We ran HSE06 on Y₂Mo₂Ge₂C(100) surface in C2/m, #12 (9.2 Å thick film) and found that its calculated band gap is 0.00 eV. When V₄Au₂CN(101̄0) surface in P3̄m1, #164 (10.1 Å thick film) is calculated with HSE06, the calculated band gap is 0.00 eV. When Sc₄IrBi₂ in I4/mcm, #140 is calculated with LDA, the calculated band gap is 0.00 eV. We ran OFR2 on CaIrInGa2Al in Pmma and found that its calculated band gap is 0.00 eV. When Ti₃SiO(110) surface in Cmcm, #63 (11.9 Å thick film) is calculated with HSE06, the calculated band gap is 0.00 eV. We ran LAK on Fr₃KBr₂Cl₂ in Cmmm, #65 and found that its calculated band gap is 4.23 eV. When the (100) surface of SrVCoP2 in I-4m2 (5.7 Å film) is calculated with PBEsol+DMFT, the calculated band gap is 0.00 eV. When the (100) surface of CuZn2Al in Pmmn (8.6 Å film) is calculated with HSE06, the calculated band gap is 0.00 eV. We ran HSE06 on KGdTe₄(100) surface in P4/nbm, #125 (13.5 Å thick film) and found that its calculated band gap is 1.40 eV. We ran OFR2 on the (110) surface of IrRhZnAl in F-43m (10.5 Å film) and found that its calculated band gap is 0.00 eV. When Ta₃Al(010) surface in Cmcm, #63 (4.7 Å thick film) is calculated with HISS+SOC, the calculated band gap is 0.00 eV. Experiment gives bulk Ta3Al (phase not stated) a band gap of 0 eV (metallic, no gap). We ran evGW@r2SCAN on B1 YN and found that its calculated band gap is 0.90 eV. As measured, it has a band gap of 1.5 eV. We ran PBEsol on a thin film exposing the (001) face of RbNaMgO₂ (slab thickness of about 9 Å, indexed in the ordered cell, Rb atoms nearest the surface replaced with Cs) and found that its calculated band gap is 1.59 eV. When the (10-10) surface of Sr3P2 in P-3m1 (8.8 Å film) is calculated with HSE06, the calculated band gap is 0.31 eV. We ran r2SCAN+SOC on BaAl₂S₄(100) surface in P4/nbm, #125 (3.8 Å thick film) and found that its calculated band gap is 3.50 eV. Experimentally, bulk BaAl2S4 (cubic, Pa-3) has a band gap of 4.1 eV. We ran PBEsol on KTlS(100) surface in P2₁/m, #11 (16.7 Å thick film) and found that its calculated band gap is 1.46 eV. We ran HSE06 on Ti₃NiPt₃Bi₄ in Cm, #8 and found that its calculated band gap is 0.76 eV. We ran evGW0@r2SCAN on a two-dimensional structure of Sn₂PtS₆ in R3̄, #148 (1-layer slab) and found that its calculated band gap is 4.13 eV. We ran HSE06 on the (10-10) surface of Cu4Zn3Al2 in P-3m1 (7.2 Å film) and found that its calculated band gap is 0.00 eV. We ran HSE06 on BaSr₄Nb₄O₁₅ in P3m1, #156 and found that its calculated band gap is 4.20 eV. We ran HSE12 on Y₂ScAlO₆(010) surface in P2₁/c, #14 (5.5 Å thick film) and found that its calculated band gap is 4.99 eV. When Ca₂PtAu in P2₁/m, #11 is calculated with r²SCAN, the calculated band gap is 0.00 eV. When the (010) surface of Ti4MoBi in C2/m (6.8 Å film) is calculated with HSE06, the calculated band gap is 0.00 eV. When Pb₂SeO₄F₂(110) surface in C2/c, #15 (8.7 Å thick film) is calculated with HSE06, the calculated band gap is 5.09 eV. We ran AM05 on TiVNi2Si4 in I4/mmm and found that its calculated band gap is 0.00 eV. We ran r2SCANh on ordered Ba₁.₅Ca₀.₅ZnNSb in Pm, #6 and found that its calculated band gap is 1.10 eV. When CsTlCu₂Cl₄(100) surface in I222, #23 (18.4 Å thick film) is calculated with SG4, the calculated band gap is 2.55 eV. When IrGaO₄ in I4₁md, #109 is calculated with HSE06, the calculated band gap is 0.00 eV. When TaNb₂Mo₃(001) surface in Pmma, #51 (9.6 Å thick film) is calculated with HSE12s+SOC, the calculated band gap is 0.00 eV. We ran HSE06 on a (110) film of Co2ZnSi (about 11 Å thick (on the ordered crystal's own axes)) and found that its calculated band gap is 0.00 eV. We ran mBEEF on VMo₄(0001) surface in R3̄m, #166 (13.4 Å thick film) and found that its calculated band gap is 0.00 eV. We ran HSEsol on K₂LiInAs₂ in Cmce, #64 and found that its calculated band gap is 1.26 eV.